Computed values

LiHg2BSe4 in I-4, no. 82, ε_biax = -1.5% in the (001) plane by r²SCAN -> lattice parameter a 5.644 angstrom, length of lattice vector c 11.45 angstrom, calculated density 6.690 g/cm³, nearest-neighbor distance averaged over all atoms 2.275 angstrom, d_min(Li–first shell) 2.485 angstrom, maximum first-shell Li–neighbour separation r_max 2.485 angstrom
Pb2TiS3Se3 in P3m1, no. 156, constrained to the Sn2TiS3Se3 lattice by r2SCAN+D3(BJ) -> nearest-neighbor distance averaged over all atoms 2.623 angstrom, average Pb-site bond length (6 nearest neighbors) 2.700 angstrom
TiNiGa in I4mm by optPBE-vdW -> near-Fermi-level density of states (DOS, window half-width ≈ 0.2 eV) 0.954 states/eV per atom, Fermi-surface average of vF 2.594 10⁵ m/s, polarization-averaged intraband plasma energy 3.756 eV, ab-plane unscreened plasma frequency 3.448 eV, Drude plasma frequency for light polarized along c 4.305 eV, directionally averaged resistivity–mean free path product 11.76 10⁻¹⁶ Ω m²
RbLiZnO2 in C2/m by AK13 -> electron band mass 0.51 m_e
Pb2AlTaO6 in Fm-3m, no. 225, at 6 gigapascals by SevenNet-0 (machine-learned potential) -> lowest ω_opt(Γ) (< 0 if imaginary) -37.89 cm^-1
CaTa2O6 in Imm2, no. 44 by r²SCAN (remark: doubtful) -> hole effective mass (harmonic mean over directions) 1.918 m_e
1T-VSe2 in P-3m1, -1% uniaxial strain along [0001] by rVV10 -> near-Fermi-level density of states (DOS, window half-width ≈ 0.2 eV) 0.547 states/eV per atom, Fermi-surface average of vF 2.722 10⁵ m/s, spin polarization P close to the Fermi level 10.39 %, max. atomic spin moment ms 0.850 μ_B, E_strained − E_unstrained 0.221 meV atom⁻¹, uniaxial stress (+ tensile, − compressive) -0.404 GPa
Au2Cu3 in I4/mmm, no. 139, at 6 gigapascals by HSE -> theoretical bandgap energy 0.0 eV